DFT results

orthorhombic SiC (Pmma), P substituting for Si (next to 4 C), 1 in 16; WC (remark: doubtful: it includes the strain energy of another functional's geometry); substitution energy: 1.54 eV
monoclinic K6Cl5Br (P2/m), Rb substituting for K (site 4 of 4), 1 in 12; PET-OMAD-S (machine-learned potential); substitution energy: 0.04 eV
tetragonal Fe2LaCeSi2 (P4mm), Ba substituting for La, 1 in 4; LAK (remark: doubtful: it includes the strain energy of another functional's geometry); substitution energy: 1.61 eV
monoclinic Ga5P4As (Cm), Ge substituting for Ga (site 2 of 5), 1 in 15; GGA-PBEsol; substitution energy: 1.60 eV
trigonal HgCd2S3 (P3m1), Se substituting for S (site 3 of 6), 1 in 18; rev-vdW-DF2 (remark: doubtful: it includes the strain energy of another functional's geometry); substitution energy: 0.30 eV
hexagonal MoSeTe (P-6m2), As substituting for Se, 1 in 8; LDA (remark: doubtful: it includes the strain energy of another functional's geometry); substitution energy: 1.14 eV
Ga3AlO6 (R3), In substituting for Al, 1 in 4; PET-MAD-S 1.6 (machine-learned potential); substitution energy: 4.30 eV
O3-type CrNaS2, P substituting for S, 1 in 14; r2SCAN+rVV10 (remark: doubtful: it includes the strain energy of another functional's geometry); substitution energy: 2.65 eV
chalcopyrite CdSiAs2 (I-42d), In substituting for Cd, 1 in 8; r²SCAN; substitution energy: 0.83 eV
pyrite-type PdSe2, Rh substituting for Pd, 1 in 8; GGA-PBEsol; substitution energy: -0.52 eV
monoclinic Zr3Hf3N4O6 (Cm), Si substituting for N (site 4 of 4), 1 in 8; GGA-PBE; substitution energy: 6.02 eV
cubic InHf3N4 (Pm-3m), Sn substituting for In, 1 in 4; GGA-PBE (remark: doubtful: it includes the strain energy of another functional's geometry); substitution energy: 0.96 eV
rock-salt ZrN, P substituting for N, 1 in 16; GGA-PBE (remark: doubtful: it includes the strain energy of another functional's geometry); substitution energy: 3.04 eV
orthorhombic Si2SnGe (Pmm2), In substituting for Si (next to 4 Sn), 1 in 12; GGA-PBEsol; substitution energy: 0.55 eV
tetragonal CrTi3N4 (P4/mmm), C substituting for N (next to 1 Cr and 5 Ti), 1 in 16; GGA-PBEsol; substitution energy: 1.78 eV
CSi7 (P-4m2), P substituting for C, 1 in 4; LAK (remark: doubtful: it includes the strain energy of another functional's geometry); substitution energy: -1.92 eV
Sn3PtSe8 (P2/m), Nb substituting for Sn (site 3 of 3), 1 in 6; PBE+D3(BJ); substitution energy: -0.82 eV
tetragonal BaK3Se2Cl (P4/mmm), Te substituting for Cl, 1 in 4; GGA-PBEsol; substitution energy: 2.96 eV
NbPt2Si3 (Pmc21), Ta substituting for Nb, 1 in 4; optB88-vdW (remark: doubtful: it includes the strain energy of another functional's geometry); substitution energy: 0.27 eV
trigonal SnPb2S2Te (P3m1), F substituting for S (next to 6 Pb), 1 in 8; vdW-DF-cx (remark: doubtful: it includes the strain energy of another functional's geometry); substitution energy: -1.49 eV
orthorhombic Sn2SSe (Pmn2_1), Br substituting for S, 1 in 8; r2SCAN+SOC (remark: doubtful: it includes the strain energy of another functional's geometry); substitution energy: 0.53 eV
high-pressure rhombohedral KO3Cl, Ba substituting for K, 1 in 7; PET-OMat-S (machine-learned potential) (remark: doubtful: it relaxed to a cell whose proportions differ from the given one's by over 8%); substitution energy: -2.21 eV
trigonal AlGa5N6 (P3m1), P substituting for N (site 1 of 6), 1 in 24; GGA-PBEsol; substitution energy: 2.75 eV
β-Si3N4, O substituting for N (site 2 of 2), 1 in 16; GGA-PBE; substitution energy: 1.15 eV